Simulation summary

compound & symmetry & theory & shear elastic modulus [GPa] & Young's modulus (Y) [GPa] \\
\hline
orthorhombic Al₃Pt₅ & Pbam, no. 55 & r²SCAN & 71 & 192.6 \\